## rhenium hexachloride (ReCl6) (R-3)
r2SCAN results
spin stiffness D: 1070 meV Å²
micromagnetic exchange constant: 2.6 pJ/m

## Ti2ScBa3O9 (P-3m1)
r2SCAN results
spin stiffness D: 653 meV Å²
micromagnetic exchange constant: 1.3 pJ/m

## Mn4ZnCu3O12 (Im-3)
r2SCAN results
spin stiffness D: 163 meV Å²
micromagnetic exchange constant: 3.2 pJ/m

## OsBiCaO6 (P-31c)
r2SCAN results
spin stiffness D: 893 meV Å²
micromagnetic exchange constant: 2.9 pJ/m

## Co2GaGe (P4/mmm)
r2SCAN results
spin stiffness D: 972 meV Å²
micromagnetic exchange constant: 12 pJ/m

## Pt2AgF11 (I4/mcm)
r2SCAN results
spin stiffness D: 336 meV Å²
micromagnetic exchange constant: 1.3 pJ/m

## Sc3BrCl7 (Cm)
r2SCAN results
spin stiffness D: 327 meV Å²
micromagnetic exchange constant: 0.47 pJ/m

## Sr4TiOsO8 (Cmmm)
r2SCAN results
spin stiffness D: 282 meV Å²
micromagnetic exchange constant: 1.2 pJ/m

## CdRbCs2F6 (Fm-3m)
r2SCAN results
spin stiffness D: 782 meV Å²
micromagnetic exchange constant: 1.5 pJ/m

## PtMoVTi (F-43m)
r2SCAN results
spin stiffness D: 1000 meV Å²
micromagnetic exchange constant: 6.8 pJ/m

## CoVB (P-62m)
r2SCAN results
spin stiffness D: 474 meV Å²
micromagnetic exchange constant: 11 pJ/m

## Rb4NaF6 (R-3c)
r2SCAN results
spin stiffness D: 352 meV Å²
micromagnetic exchange constant: 0.66 pJ/m

## ZnYF6 (Fm-3m)
r2SCAN results
spin stiffness D: 1050 meV Å²
micromagnetic exchange constant: 3.1 pJ/m

## Pd2SrF11 (I4/mcm)
r2SCAN results
spin stiffness D: 194 meV Å²
micromagnetic exchange constant: 0.36 pJ/m

## PtSr3NaO6 (R-3c)
r2SCAN results
spin stiffness D: 407 meV Å²
micromagnetic exchange constant: 1.0 pJ/m

## Cr5KSe8 (C2/m)
r2SCAN results
spin stiffness D: 60 meV Å²
micromagnetic exchange constant: 1.2 pJ/m

## Ni3Cu3Se8 (R-3m)
r2SCAN results
spin stiffness D: 1320 meV Å²
micromagnetic exchange constant: 3.6 pJ/m

## double perovskite IrLuBa2O6
r2SCAN results
spin stiffness D: 419 meV Å²
micromagnetic exchange constant: 2.4 pJ/m

## rhombohedral perovskite NiPrO3
r2SCAN results
spin stiffness D: 420 meV Å²
micromagnetic exchange constant: 3.0 pJ/m

## Ru6V5Mg (Immm)
r2SCAN results
spin stiffness D: 1320 meV Å²
micromagnetic exchange constant: 6.7 pJ/m

## Cu2KCs2Cl6 (C2/m)
r2SCAN results
spin stiffness D: 66 meV Å²
micromagnetic exchange constant: 0.08 pJ/m

## RuCrVGe (F-43m)
r2SCAN results
spin stiffness D: 2100 meV Å²
micromagnetic exchange constant: 16 pJ/m

## Ti2AuS4 (Fd-3m)
r2SCAN results
spin stiffness D: 820 meV Å²
micromagnetic exchange constant: 2.2 pJ/m

## Cr3V (Fm-3m)
r2SCAN results
remark: may be wrong, to judge by measurements
spin stiffness D: 11800 meV Å²
micromagnetic exchange constant: 45 pJ/m

## Sn2CaBa3O9 (P-3m1)
r2SCAN results
spin stiffness D: 816 meV Å²
micromagnetic exchange constant: 2.9 pJ/m

## V4O9 (Pnma)
r2SCAN results
spin stiffness D: 352 meV Å²
micromagnetic exchange constant: 1.9 pJ/m

## BaMo2P3O12 (R-3c)
r2SCAN results
spin stiffness D: 91 meV Å²
micromagnetic exchange constant: 0.71 pJ/m

## PtMgSbO6 (P-31c)
r2SCAN results
spin stiffness D: 252 meV Å²
micromagnetic exchange constant: 0.97 pJ/m

## Rh2Ni7Y3 (R-3m)
r2SCAN results
spin stiffness D: 756 meV Å²
micromagnetic exchange constant: 4.9 pJ/m

## Co3Sc2Si (R-3m)
r2SCAN results
spin stiffness D: 893 meV Å²
micromagnetic exchange constant: 12 pJ/m

## AgMnZr2 (P4/mmm)
r2SCAN results
spin stiffness D: 982 meV Å²
micromagnetic exchange constant: 10 pJ/m

## Cr2O3F (Imma)
r2SCAN results
spin stiffness D: 153 meV Å²
micromagnetic exchange constant: 5.1 pJ/m